Simulation summary

r2SCAN meta-GGA run on FeGe4La2 (Amm2, #38), V_Ge[0] (site 4 of 4), calculated in a cell of 35 atoms finished: electronic DOS in a window of about ±0.4 eV centered on the Fermi energy = 0.481 states/eV per atom, spin polarisation in the vicinity of the Fermi level = -15.70 %, cell spin magnetic moment = 13.4 μ_B, largest local spin magnetic moment μ_spin = 2.660 μ_B
HSE12s run on P3SSe4Y8 (R-3m, #166), Se_i[0], calculated in a cell of 32 atoms finished: electronic DOS in a window of about ±0.4 eV centered on the Fermi energy = 0.282 states/eV per atom
r2SCAN meta-GGA run on AlMoO6Sr2 (Fm-3m, #225), V_Sr[0], calculated in a cell of 40 atoms finished: electronic DOS in a window of about ±0.4 eV centered on the Fermi energy = 0.261 states/eV per atom, spin polarisation in the vicinity of the Fermi level = 70.98 %, cell spin magnetic moment = 2 μ_B, largest local spin magnetic moment μ_spin = 0.329 μ_B
rVV10 run on AuF12Sb2 (P-1, #2), V_F[0] (site 3 of 6), calculated in a cell of 30 atoms (remark: doubtful: a missing or small moment may come from starting with too little spin, or none) finished: electronic DOS in a window of about ±0.4 eV centered on the Fermi energy = 0.209 states/eV per atom
r2SCAN meta-GGA run on AsPd3 (P1, #1), Pb_As, site fraction 1/8 finished: electronic DOS in a window of about ±0.4 eV centered on the Fermi energy = 0.422 states/eV per atom
r2SCAN+SOC run on Ir2Sn2Zn (P-3m1, #164), C_i[0], calculated in a cell of 30 atoms finished: electronic DOS in a window of about ±0.4 eV centered on the Fermi energy = 0.291 states/eV per atom
DFT (PBEsol) run on In4MgNi2 (R-3m, #166) finished: electronic DOS in a window of about ±0.4 eV centered on the Fermi energy = 0.481 states/eV per atom
DFT (PBEsol) run on AgAu2BaGa (I-4m2, #119), V_Ga[0], calculated in a cell of 25 atoms finished: electronic DOS in a window of about ±0.4 eV centered on the Fermi energy = 0.420 states/eV per atom
r2SCAN+SOC run on RhV15 (Pm-3m, #221), Vac_V[0] (site 1 of 4), calculated in a cell of 32 atoms finished: electronic DOS in a window of about ±0.4 eV centered on the Fermi energy = 1.257 states/eV per atom
DFT (PBEsol) run on In6NPSb4 (Pmm2, #25), Ge_Sb (site 1 of 2), site fraction 1/8 finished: electronic DOS in a window of about ±0.4 eV centered on the Fermi energy = 0.197 states/eV per atom
HISS run on As4CaHfY2 (P2/m, #10), Bi_Ca, site fraction 1/4 finished: electronic DOS in a window of about ±0.4 eV centered on the Fermi energy = 0.095 states/eV per atom
DFT-LDA run on CrLa3O (Pm-3m, #221) finished: electronic DOS in a window of about ±0.4 eV centered on the Fermi energy = 1.075 states/eV per atom, spin polarisation in the vicinity of the Fermi level = 5.41 %, largest local spin magnetic moment μ_spin = 3.909 μ_B